Within r2SCAN-D4//PBE0-D3(BJ), the gas-phase reaction GaCl3(OMe2) → GaCl3 + Me2O (remark: this method missed its lab check) is found to have a bond dissociation enthalpy at 298 K of 100.6 kJ/mol. Within ωB97M-V//PBE0-D3(BJ), the gas-phase reaction WF4(OH)2 → WF3(OH)2 + F is found to have a bond dissociation enthalpy at 298 K of 442.4 kJ/mol, a Gibbs energy of reaction at 298 K and 1 bar of 401 kJ/mol, a Gibbs energy of reaction at 500 K and 1 bar of 374 kJ/mol and a Gibbs energy of reaction at 700 K and 1 bar of 346 kJ/mol. Within PBE0-D3(BJ), the gas-phase reaction Si(SiMe3)Cl3 → SiCl3 + SiMe3 is found to have a bond dissociation enthalpy at 298 K of 335.6 kJ/mol and a reaction entropy at 298 K and 1 bar of 183 J/(mol K). Within CCSD(T)//PBE0-D3(BJ), the gas-phase reaction CdCl → Cd + Cl is found to have a bond dissociation enthalpy at 298 K of 172.2 kJ/mol. the gas-phase reaction GeCl4(py) → GeCl4 + pyridine (py: pyridine) was studied in CCSD(T)//PBE0-D3(BJ) (remark: not checked against measurements), where its bond dissociation enthalpy at 298 K equals 11.7 kJ/mol. Within ωB97M(2)//PBE0-D3(BJ), the gas-phase reaction Sc(OSiMe3)3 → Sc(OSiMe3)2 + OSiMe3 (remark: not checked against measurements) is found to have a bond dissociation enthalpy at 298 K of 551.8 kJ/mol. Within ωB97M-V//PBE0-D3(BJ), the gas-phase reaction MoEt6 → MoEt5 + Et is found to have a bond dissociation enthalpy at 298 K of 79.2 kJ/mol, a Gibbs energy of reaction at 298 K and 1 bar of 13 kJ/mol, a Gibbs energy of reaction at 500 K and 1 bar of -32 kJ/mol and a Gibbs energy of reaction at 700 K and 1 bar of -76 kJ/mol. the gas-phase reaction SnPh4 → SnPh3 + Ph was studied in ωB97M(2)//PBE0-D3(BJ) (remark: not checked against measurements), where its bond dissociation enthalpy at 298 K equals 342.3 kJ/mol.